Calculated properties

| formula | symmetry | system | method | energy difference ΔE with respect to the unstrained lattice [meV per atom] | half-trace of the in-plane stress tensor (compression negative) [GPa] |
|---|---|---|---|---|---|
| MnP-type PtGe | Pnma | +1.5% biaxial strain in the (100) plane | SevenNet-0 (machine-learned potential) | 1.920 | 1.214 |